## TaC [Fm$\bar{3}$m], isolated [100] nanowire with a diameter of 0.76 nm, made, 18 atoms per repeat, as Ta9C9
DFT (r2SCAN) results
remark: this method missed its lab check on elements' work functions; may not be converged in k-points
electron work function: 3.53 eV

## initially unpassivated niobium (110) surface with hydrogen adsorbed to an areal density of 13.0 atoms/nm², 0.92 nm² cell
RPBE//r²SCAN+rVV10 results
remark: r2SCAN+rVV10 missed its lab check on level shifts
E$_{vac}$ − E$_{F}$: 4.30 eV
change in surface work function compared with the surface before modification: -0.09 eV

## adlayer of Cp on Al/Cu-terminated η2-CuAl(001) (axes b < c < a), 1.23 nm² cell
rev-vdW-DF2 results
Φ at 0.8 adsorbates per nm²: 3.90 eV
average net Bader charge on each adsorbate at 0.8 nm^-2: -0.71 e
Φ at 1.6 adsorbates per nm²: 3.88 eV
average net Bader charge on each adsorbate at 1.6 nm^-2: -0.74 e
Φ at 2.4 adsorbates per nm²: 3.90 eV
average net Bader charge on each adsorbate at 2.4 nm^-2: -0.74 e

## initially unpassivated rhodium (100) surface with chlorine adsorbed to an areal density of 20.9 atoms/nm², 1.15 nm² cell
r²SCAN+rVV10 results
remark: a rebuilt layer, which a real surface needn't reach; its electronic state is in doubt; r2SCAN+rVV10's magnetism here may be an artefact; this method missed its lab check on level shifts
E$_{vac}$ − E$_{F}$: 7.20 eV
change in surface work function compared with the surface before modification: 1.99 eV

## layer of surface-bound methylcyclopentadienyl groups on (100)-oriented iridium, 1.86 nm² cell
rev-vdW-DF2 results
Φ at 2.1 adsorbates per nm²: 4.01 eV
average net Bader charge on each adsorbate at 2.1 nm^-2: -0.25 e
Φ at 2.7 adsorbates per nm²: 3.77 eV
average net Bader charge on each adsorbate at 2.7 nm^-2: -0.29 e

## Ru$_{2}$Si [Pnma], isolated [010] nanowire with a diameter of 0.79 nm, made, 15 atoms per repeat, as Ru10Si5
RPBE on rescaled r²SCAN geometries results
remark: this method missed its lab check on elements' work functions
electron work function: 4.35 eV

## initially bare Ta(110), after adsorbing 1.1 O per nm², 0.92 nm² cell
RPBE//r²SCAN+rVV10 results
remark: r2SCAN+rVV10 missed its lab check on level shifts
E$_{vac}$ − E$_{F}$: 4.50 eV
change in surface work function compared with the surface before modification: -0.13 eV

## bare Au(111), 0.87 nm² cell
rev-vdW-DF2//r²SCAN+rVV10 results
E$_{vac}$ − E$_{F}$: 5.44 eV

## Pd$_{2}$Si [P$\bar{6}$2m], free-standing (10$\bar{1}$0) slab, 1.68 nm thick,, 21 atomic layers, both faces Pd-terminated and cut 0.34 Å above the next Si layer
RPBE on rescaled r²SCAN geometries results
remark: this method missed its lab check on elements' work functions
electron work function: 4.48 eV

## adsorbed layer of F atoms on Al-terminated Ni$_{2}$Al$_{3}$(10$\bar{1}$1), 1.21 nm² cell
rev-vdW-DF2 results
Φ at 0.8 adsorbates per nm²: 4.21 eV
average net Bader charge on each adsorbate at 0.8 nm^-2: -0.91 e
Φ at 4.1 adsorbates per nm²: 5.23 eV
average net Bader charge on each adsorbate at 4.1 nm^-2: -0.92 e

## TaAs [I41md], free-standing 2.93 nm thick (001) film, 20 atomic layers, unlike faces with the top one Ta-terminated
PBEsol on rescaled r²SCAN geometries results
remark: this method missed its lab check on elements' work functions
WF (avg. of top and bottom faces): 4.64 eV

## initially unpassivated tungsten (100) surface with fluorine adsorbed to an areal density of 30.0 atoms/nm², 0.80 nm² cell
r²SCAN+rVV10 results
remark: a rebuilt layer, which a real surface needn't reach; r2SCAN+rVV10's magnetism here may be an artefact; this method missed its lab check on level shifts
E$_{vac}$ − E$_{F}$: 5.57 eV
change in surface work function compared with the surface before modification: 1.14 eV

## NbAs [I41md], free-standing 1.13 nm thick (112) film, 10 atomic layers, unlike faces with the top one Nb-terminated, with 3.2 N atoms/nm² adsorbed in an ordered layer on the top face
RPBE on rescaled r²SCAN geometries results
remark: this method missed its lab check on elements' work functions
WF (avg. of top and bottom faces): 4.54 eV

## Ti [P6$_{3}$/mmc], free-standing (10$\bar{1}$0) slab, 1.78 nm thick,, 14 atomic layers, both faces Ti-terminated and cut 0.85 Å above the next layer
PBEsol on rescaled r²SCAN geometries results
remark: this method missed its lab check on elements' work functions
electron work function: 3.96 eV

## AlOs [Pm$\bar{3}$m], free-standing (110) slab, 2.97 nm thick,, 14 atomic layers
RPBE on rescaled r²SCAN geometries results
remark: this method missed its lab check on elements' work functions
electron work function: 4.73 eV

## Al3Ti [I4/mmm], free-standing 0.94 nm diameter [110] nanowire, D022 structure, 24 atoms per repeat, as Al18Ti6
PBEsol on rescaled r²SCAN geometries results
remark: this method missed its lab check on elements' work functions
electron work function: 4.07 eV